First-principles data

Formula, Space group, Method, Remark, ΔE_mix vs. P-1 SiAsS and P-1 SnAsS [meV/atom]
SnSiAs2S2, "P1, No. 1", vdW-DF2, doubtful: the cell and its end members may not have kept one structure, 4.084